Computed values

When NbW2C3 [P63/mmc] is calculated with rSCAN (remark: doubtful: it includes the strain energy of another functional's geometry), the energy relative to the P3m1 ordering with 17% unlike pairs is -460.6 meV/atom. We ran rigid-ion Morse (force field) on Mg2ZnO3 [P63mc] and found that its energy relative to the P3m1 ordering with 17% unlike pairs is -0.172 meV/atom.